Simulation summary

Sn2SeS in No. 11; r2SCAN+rVV10; IR intensity of the strongest mode 457 km/mol per formula unit; total integrated infrared absorption intensity per unit volume 21.92 km/mol per Å³; fraction of the total IR intensity in the strongest line 20 %; maximum zone-center phonon frequency without the nonanalytic correction 268 1/cm